Computed values

Formula & Space group & Method & net magnetic moment μ [Bohr magnetons per atom] \\
\hline
Tl2U2ZrSe6 & C2/m & r²SCAN+rVV10 & 0.55 \\
Ti4CoNi intermetallic & F-43m, No. 216 & DFT-r2SCAN & 0.11 \\
Y2ScAl intermetallic & P4mm, No. 99 & DFT-r2SCAN & 0.00 \\
Mn2CrTe6 (manganese chromium telluride) & P-31m, No. 162 & r²SCAN+rVV10 & 0.00 \\
V4Ti2As3N3 & C2/c, No. 15 & DFT-r2SCAN & 0.00 \\
Eu3AlVS7 (europium aluminum vanadium sulfide) & P63, No. 173 & DFT-r2SCAN & 1.75 \\
HfFeB2 (hafnium iron boride) & Pnma, No. 62 & DFT-r2SCAN & 0.45 \\
V2AtCl5 & Pm, No. 6 & r²SCAN+U+rVV10 & 0.00 \\
Ti3MoZn2 & P4/mmm & DFT-r2SCAN & 0.00 \\
LiAgPuCl6 (lithium silver plutonium chloride) & P-31c, No. 163 & r²SCAN+U & 0.44 \\
MnPdAs6 (manganese palladium arsenide) & C2/m, No. 12 & DFT-r2SCAN & 0.00 \\
La3YFe4O12 (lanthanum yttrium iron oxide) & Pm, No. 6 & r²SCAN+U & 0.00 \\
clinopyroxene FeCaGe2O6 & - & r²SCAN+U & 0.00 \\
RaPuS3 (radium plutonium sulfide) & Pnma, No. 62 & r²SCAN+rVV10 & 0.80 \\
Eu2Nb2O7 & C2/m & DFT-r2SCAN & 1.27 \\
Mg2Ni2RuZn5 & P4/mbm & DFT-r2SCAN & 0.12 \\
Fe4O3F5 & Imm2, No. 44 & r²SCAN+U & 0.08 \\
Tl2NiBr6 & Fm-3m & r²SCAN+U+rVV10 & 0.01 \\
Ag2CrO6P & C2/m, No. 12 & r²SCAN+U & 0.10 \\
Pd12CuAu6 intermetallic & R-3, No. 148 & DFT-r2SCAN & 0.12 \\
K2NaCrCl6 (potassium sodium chromium chloride) & Fm-3m, No. 225 & r²SCAN+U+rVV10 & 0.00 \\
Ce2OSBr2 & Pmc21, No. 26 & r²SCAN+rVV10 & 0.00 \\
PtMnTeO6 & P-31c, No. 163 & r²SCAN+U & 0.00 \\
TlSrMoF6 (thallium strontium molybdenum fluoride) & P-31c, No. 163 & r²SCAN+U & 0.33 \\